DFT results

GGA-PBEsol predicts that a random distribution of F on the Al sublattice of Al (Fm3̄m) (concentration of 2.9 per 100 host sites) (remark: many defects may have changed form on relaxing) has a shortest distance from F to the nearest F of 2.34 Å, a shortest distance from F to the nearest Al of 1.83 Å and a shortest distance from Al to the nearest Al of 2.69 Å.